DFT results

Compound, Space group, Case, Functional, Remark, Specific surface energy [J/m²], measured
Pb3SSe2, P-3m1, "(11-20) surface, 8.7 Å film", DFT-PBEsol, doubtful: it includes the strain energy of another functional's geometry, 0.4, -
zinc blende AlP, "F4̄3m, No. 216", "(110) surface plane, film 5.8 angstroms in thickness", r2SCAN+rVV10, -, 1.2, -
TaNb₂P₃, "P6̄m2, No. 187", "(112̄0) surface plane, film 5.0 angstroms in thickness", SevenNet-0 (machine-learned potential), -, 1.8, -
AgCuIn₂S₄, "I4̄, No. 82", "(100) surface plane, film 8.4 angstroms in thickness", DFT-PBEsol, -, 0.8, -
Li₃Au, "Fm3̄m, No. 225", "(110) surface plane, film 11.0 angstroms in thickness", DFT-PBEsol, -, 0.7, -
In₆PSb₅, "P3̄m1, No. 164", "(101̄0) surface plane, film 7.3 angstroms in thickness", DFT-PBEsol, doubtful: it includes the strain energy of another functional's geometry, 0.5, -
HfTiGe₂Si₂, "C2, No. 5", "(100) surface plane, film 6.6 angstroms in thickness", RPBE, doubtful: it includes the strain energy of another functional's geometry, 1.4, -
cubic AlAs, -, "(110) surface plane, film 18.2 angstroms in thickness", PET-OMat-S (machine-learned potential), -, 0.7, -
Ni2Cu3, C2/m, "(001) surface, 8.0 Å film", DFT-PBE, -, 2.3, -
ZnAg₃, "P6₃/mmc, No. 194", "(0001) surface plane, film 11.6 angstroms in thickness", DFT-PBEsol, -, 1.0, -
In₂PSb, "R3̄m, No. 166", "(112̄0) surface plane, film 8.0 angstroms in thickness", DFT (r2SCAN), doubtful: it includes the strain energy of another functional's geometry, 0.5, -
CaMgO4, P21/c, "(001) surface, 5.2 Å film", MACE-MPA-0+D3(BJ) (machine-learned potential), -, 0.9, -
L12 Ag₃In, -, "(111) surface plane, film 4.9 angstroms in thickness", PBE+D3(BJ), doubtful: it includes the strain energy of another functional's geometry, 1.0, -
D0a TaNi₃, -, "(100) surface plane, film 10.6 angstroms in thickness", DFT-PBEsol, doubtful: it includes the strain energy of another functional's geometry, 2.6, -
TiGeSi, Fdd2, "(100) surface, 4.9 Å film", DFT-PBEsol, -, 1.4, -
ZrVP, "Pnma, No. 62", "(001) surface plane, film 11.7 angstroms in thickness", DFT (LDA), doubtful: it includes the strain energy of another functional's geometry, 2.8, -
WTiN₂, "P3̄m1, No. 164", "(112̄0) surface plane, film 8.6 angstroms in thickness", SevenNet-0 (machine-learned potential), -, 1.7, -
TaNb₂Ru₉, "P3̄m1, No. 164", "(0001) surface plane, film 6.7 angstroms in thickness", DFT-PBEsol, -, 2.7, -
4H hexagonal Ag, -, "(0001) surface plane, film 12.1 angstroms in thickness", DFT-PBEsol, -, 1.1, Ag (Fm-3m): mean surface energy = 1.14 J/m² (crystal-vapor)
MnP-type ZrTe, Pnma, "(001) surface, 14.0 Å film", PET-OMAD-S (machine-learned potential), -, 1.1, -
monoclinic HfO2, P21/c, "(010) surface, 10.3 Å film", LAK, doubtful: it includes the strain energy of another functional's geometry, 3.0, -
FeB-type TiSi, "Pnma, No. 62", "(100) surface plane, film 6.5 angstroms in thickness", DFT (LDA), doubtful: it includes the strain energy of another functional's geometry, 2.6, -
CdSnTe₃, "R3m, No. 160", "(112̄0) surface plane, film 4.4 angstroms in thickness", MACE-MPA-0 (machine-learned potential), -, 0.0, -
RhWO₂S₂, "Cmmm, No. 65", "(010) surface plane, film 16.0 angstroms in thickness", PET-MAD-S 1.6 (machine-learned potential), -, 1.1, -